DFT results

Compound & Space group & System & Functional & Remark & Result \\
\hline
ScIn2AlN4 & C2/m & - & r²SCAN & - & calculated direct gap Eg,dir 2.354 eV \\
Al2Ir3Mn & P-3m1 & - & PBEsol & - & mean atomic volume 13.4 Å³/atom \\
Cu4AuZr & F-43m & (111)-plane biaxial strain: +0.8% & PET-MAD-S 1.6 (machine-learned potential) & - & mean atomic volume 13.9 Å³/atom \\
Sc3As2S & Immm & (100)-plane biaxial strain: -2% & PET-MAD-S 1.6 (machine-learned potential) & without LO-TO splitting & highest optical phonon frequency at Γ 296 cm^-1 \\
Al3PAs2 & P63mc & - & LAK & - & me* 0.35 m_e \\
BaZnIn & C2/m & - & PBEsol & - & lowest q = 0 optical phonon frequency ν_opt (minus sign if imaginary) 51.87 cm^-1; λep 0.901; 300 K electron mean free path 2.294 nm \\
Li2CsSb & Amm2 & - & LDA & doubtful & hole effective mass (harmonic mean over directions) 0.367 m_e \\
RuMn2C6P6 & P-31m & - & WC & not the ground state & electronic DOS in a window of about ±0.4 eV centered on the Fermi energy 0.159 states/eV per atom; spin polarization near EF 46.29 %; largest local spin magnetic moment μ_spin 3.989 μ_B \\
ordered CdS0.75Te0.25 & Cm & - & HSEsol+SOC & - & polycrystalline shear wave velocity 1.813 km/s; Debye temperature ΘD from the average sound velocity 203.3 K \\
InAl3As4 & P3m1 & on the lattice of InAl3P4 & DSH & - & calculated direct gap Eg,dir 2.239 eV \\
Ba4SiGeS4Se4 & Pm & -0.75% uniaxial strain parallel to [010] & r²SCAN & - & mean atomic volume 29.3 Å³/atom \\
SnAu2Cu3 & C2/m & (010)-plane biaxial strain: -1% & r²SCAN & without LO-TO splitting & highest optical phonon frequency at Γ 187 cm^-1 \\